crystal, symmetry, system, theory, phonon thermal conductivity along c at 300 K from Boltzmann transport calculations with the HSE06 hybrid functional [W/m-K]
Na3OBr, Pm-3m, temperature: 300, HSE06, 1.99